crystal, space group, case, theory, remark, DOS near EF (about ±0.4 eV) [states/eV per atom]
A15 Ta₃Au, -, "Hf-on-Ta substitution (HfTa), 1 in 24", r2SCAN meta-GGA, "doubtful: the average over energy may be far from the value at the Fermi level itself, and can even change the other way", 1.042
HfTaS₂Te₂, #156, "neutral missing Te atom (VTe) (next to 3 Ta), 24-atom cell", rMS-RPBEl, -, 0.357
intermetallic La₂PtPd₅, #55, -, BEEF-vdW, -, 0.298
Nb2W5Mo5, C2/m, -, HSE06 hybrid DFT, -, 0.359
intermetallic Sr₂AuBi, #123, -, DFT (PBEsol), -, 0.336
Y₃GeC(100) surface, #63, 7.4 Å film, mBEEF, -, 0.492
Ti₆O (titanium oxide), #12, "C-on-O substitution (CO), 1 in 4", HSE06 hybrid DFT, -, 0.462
LaNi2Si2, P4/nmm, "neutral Si-on-Ni antisite (4-fold site), 30-atom cell", DFT (PBEsol), -, 0.529
Hf₂Zr₂Nb₃N₇ (hafnium zirconium niobium nitride), #12, -, TM, -, 0.363
WTiC2, Pmm2, -, r2SCAN+D3(BJ)-ATM+SOC, -, 0.683
CaScSb (calcium scandium antimonide), #129, -, HSE06 hybrid DFT, -, 0.475
intermetallic Y₃TaPt₁₂, #123, -, r2SCAN-L, -, 0.473